DFT results

| Compound | System | Theory | Remark | Result |
|---|---|---|---|---|
| otherwise adsorbate-free Ge(001)-(2×1) capped by one monolayer of Si | reaction Cl* + H* → HCl(g) (recombinative desorption) at neighbouring atoms of two dimers in one row (Si-Cl and Si-H), surface cell area 2.56 nm² | r2SCAN+rVV10 | not checked against measurements; a state with two lone dangling bonds may have a lower, spin-polarized form | overall reaction energy, products separated 2.83 eV; surface reaction energy excluding product desorption 2.48 eV; E_des (product) 0.35 eV |
| RhF6* + H* → RhF5* + HF* on RhAl(110) (Al/Rh termination) | - | optB88-vdW//rev-vdW-DF2 | this method puts whole depositions too far uphill | reaction energy E_rxn, non-interacting separate adsorbates -2.33 eV |
| reaction Ru(tmm)* → Ru(CH2C(CH)CH2)* + H* on Ru(10-11) | tmm: trimethylenemethane | RPBE//rev-vdW-DF2 | this method puts whole depositions too far uphill | reaction energy E_rxn, non-interacting separate adsorbates -0.13 eV |
| MoBr* → Mo* + Br* on Si-terminated tetragonal MoSi2(112) | - | RPBE//rev-vdW-DF2 | this method puts whole depositions too far uphill | reaction energy E_rxn, non-interacting separate adsorbates 0.68 eV |
| OH-terminated amorphous Ta2O5 (4.7 OH nm⁻²) | reaction aniline → NHPh* + H* (by N-H scission), 1.27 nm² surface unit cell | r2SCAN+rVV10 | not checked against measurements; one patch of a glass that a learned potential made; the slab has a lower form | reaction energy with the products still adsorbed, referenced to the separated reactants -0.54 eV |
| Cu2O(100) slab with 5.6 bridge-bonded OH per nm² (native Cu oxide model) | reaction Mo(MeCp)(CO)2(NO) → Mo(MeCp)(CO)(NO)* + CO (Mo(MeCp)(CO)2(NO) = dicarbonyl(methylcyclopentadienyl)(nitrosyl)molybdenum), 1.43 nm² surface unit cell | optB88-vdW//r2SCAN+rVV10 | not checked against measurements | reaction energy with the products still adsorbed, referenced to the separated reactants 0.07 eV; reaction energy to the fully separated products, referenced to the separated reactants 0.28 eV; byproduct desorption energy, E_des 0.21 eV |
| reaction Sc(Me-amd)Cp2* → Sc(CH3NC(CH3)NCH2)Cp2* + H* on Al/Sc-terminated Al3Sc(111) | Me-amd: N,N'-dimethylacetamidinate | rev-vdW-DF2 | this method puts whole depositions too far uphill | reaction energy E_rxn, non-interacting separate adsorbates -0.11 eV |
| clean Cu(111) | reaction Hf(NEtMe)4 → C12H31HfN4* + H* (by C-H scission; Hf(NEtMe)4 = tetrakis(ethylmethylamido)hafnium), 1.48 nm² surface unit cell | r2SCAN+rVV10 | not checked against measurements | reaction energy with the products still adsorbed, referenced to the separated reactants -1.64 eV |
| reaction Mo((CH3)3CNH)(NH3)* → Mo((CH3)3CNH)(NH2)* + H* on Mo/N-terminated β-Mo2N(001) | - | r2SCAN+rVV10//rev-vdW-DF2 | this method puts whole depositions too far uphill; the program warned about an electronic state | reaction energy E_rxn, non-interacting separate adsorbates -1.20 eV |
| OH-terminated amorphous TiO2 (4.1 OH nm⁻²) | reaction O-H* + Mo(NtBu)2(NMe2)2 → O-Mo(NtBu)(NHtBu)(NMe2)2* (Mo(NtBu)2(NMe2)2 = bis(tert-butylimido)bis(dimethylamido)molybdenum), 1.46 nm² surface unit cell | r2SCAN+rVV10 | not checked against measurements; one patch of a glass that a learned potential made | reaction energy with the products still adsorbed, referenced to the separated reactants -2.39 eV |
| elementary step CH2CCHC* + O* → CHCCHC* + OH* on Rh(111) | - | rev-vdW-DF2 | not checked against measurements | reaction energy E_rxn, non-interacting separate adsorbates 0.30 eV |
| bare W(110) | reaction Ta(NMe2)5 → Ta(NMe2)4* + NMe2* (Ta(NMe2)5 = pentakis(dimethylamido)tantalum) at a full inhibitor layer of (dimethylamino)trimethylsilane (bound by SiMe3(NMe2) → SiC5H14N* + ½ H2; 2.0 per nm²), 1.48 nm² cell | rev-vdW-DF2//r2SCAN+rVV10 | not checked against measurements; a product has no bond to the surface, and might desorb; the inhibitors move aside, over an unknown barrier | reaction energy with the products still adsorbed, referenced to the separated reactants 0.78 eV |